First-principles data

CaF2Na2O (space group P4/mmm, #123), neutral vacant sodium site, 24-site supercell
functional: optB88-vdW
remark: doubtful
total magnetic moment per cell: 1 μ_B

NbW3 (space group Cmmm, #65), (010) surface, 4.5 Å thick layer
functional: PBE
remark: doubtful
average DOS within approximately ±0.2 eV of the Fermi level: 1.070 states/eV per atom

ilmenite-type LiAsO3 (space group R-3)
functional: B3LYP
calculated energy gap: 5.38 eV

rock-salt LaP (space group Fm-3m, #225), (001) surface, 12.0 Å thick layer
functional: PBE
remark: doubtful
average DOS within approximately ±0.2 eV of the Fermi level: 0.058 states/eV per atom